Calculated properties

compound; symmetry; expt.; theory; remark; result
CaMgTe2Se8; I-4; -; PBEsol; -; "crystal density 5.147 g cm⁻³; mean NN distance 2.699 angstrom; cell length a 6.296 angstrom; lattice parameter c 15.48 angstrom; avg. NN distance at the Te site (4 neighbors) 2.705 angstrom"
titanium oxide (TiO); P6_3/mmc; TiO (phase not stated): formation enthalpy -520 kJ/mol; r²SCAN; doubtful: it includes the strain energy of another functional's geometry; formation energy from the elements -2.70 eV atom⁻¹